TaW (space group #65), under uniaxial strain of -2.25% in the [001] direction by PBE => DOS within ~0.2 eV of E<sub>F</sub> 0.724 states/eV per atom, mean Fermi velocity ⟨v<sub>F</sub>⟩ 6.546 10⁵ m/s, E<sub>strain</sub> 5.893 meV atom⁻¹, σ (uniaxial, tension positive) -5.126 GPa
ZrWO<sub>5</sub> (space group #6) by r2SCAN => volume 13.7 Å^3/atom
NbMoN<sub>2</sub> (space group #164) by PBEsol => DOS within ~0.4 eV of E<sub>F</sub> 0.377 states/eV per atom, highest phonon frequency at q = 0 for the cell used in the calculation 611.6 1/cm
Ga<sub>3</sub>AlN<sub>4</sub> (space group #215) by vdW-DF (remark: without LO-TO splitting) => highest phonon wavenumber at q = 0 (without LO–TO splitting) 666 1/cm
BiSb<sub>5</sub>Te<sub>9</sub>, free-standing 2D crystal, uniaxially strained by +2% along a shortest lattice vector by PBE => a-axis lattice constant 4.416 Å, lattice constant b 22.43 Å, mean nearest-neighbor separation 3.053 Å, thickness excluding van der Waals radii 7.436 Å, minimum first-shell distance around Te 2.991 Å, distance from tellurium to the furthest atom in its first coordination sphere 3.262 Å
BiInO<sub>2</sub>Se (space group #107) by PBE => heat of formation -0.95 eV per atom
lutetium chromite (space group #167) by PBE => volume 10.8 Å^3/atom
wurtzite ZnO (space group P63mc), -1.6% uniaxial strain along [1-100] by Tersoff (force field) => lowest optical-branch frequency at the BZ center (negative for an imaginary mode) 137.1 1/cm
In3GaAlSb5 (space group Cm), +3% biaxial strain in the (100) plane by PBE => volume 35.2 Å^3/atom
HgZnS<sub>2</sub> (space group #186) by PET-MAD-S 1.6 (machine-learned potential) => modulus of rigidity (Hill average) 20.14 GPa, isotropic Young's modulus in the Voigt–Reuss–Hill (VRH) scheme 54.58 GPa, elastic stiffness constant C<sub>11</sub> 85.17 GPa, elastic stiffness constant C<sub>12</sub> 48.93 GPa, elastic stiffness constant C<sub>13</sub> 46.46 GPa, elastic stiffness constant C<sub>33</sub> 115.2 GPa
KFe<sub>2</sub>Hg<sub>9</sub> (space group #191) by MACE-MPA-0 (machine-learned potential) => bulk elastic modulus 27 GPa
Ti<sub>2</sub>TaVC<sub>4</sub> (space group #12), -4.5% biaxial strain parallel to (001), zero out-of-plane strain by PW91 => theoretical band gap 0.00 eV
strontium aluminum niobate (space group #123) by MACE-MPA-0 (machine-learned potential) => modulus of rigidity (Hill average) 97.29 GPa, isotropic Young's modulus in the Voigt–Reuss–Hill (VRH) scheme 242.2 GPa, elastic stiffness constant C<sub>11</sub> 316.9 GPa, elastic stiffness constant C<sub>12</sub> 94.00 GPa, elastic stiffness constant C<sub>13</sub> 95.07 GPa, elastic stiffness constant C<sub>33</sub> 235.2 GPa
LaYAl2O6 (space group P4/mmm), +1.6% uniaxial strain along [001] by SevenNet-l3i5 (machine-learned potential) (remark: without LO-TO splitting) => highest phonon wavenumber at q = 0 (without LO–TO splitting) 756 1/cm
InGa<sub>2</sub>SbBi<sub>2</sub> (space group #156), +0.75% (0001) biaxial strain by r2SCAN => strain component in the direction normal to (0001) -0.433 %
rutile titanium(IV) oxide (space group #136), +1.5% biaxial strain parallel to (001), zero out-of-plane strain by GFN1-xTB (tight binding) (remark: without LO-TO splitting) => highest phonon wavenumber at q = 0 (without LO–TO splitting) 633 1/cm [lab value: unstrained TiO2 (rutile, P42/mnm): highest zone-centre phonon 826 cm⁻¹ (Raman-active B2g mode)]